Simulation summary

1. HfMoSi (space group P-62m): PET-OMat-S (machine-learned potential) single-crystal elastic constant C44 111.8 GPa, Hill-averaged Poisson ratio 0.287, polycrystalline P-wave velocity 5.461 km s⁻¹, vt (polycrystal) 2.986 km s⁻¹, ΘD (elastic) 389.0 K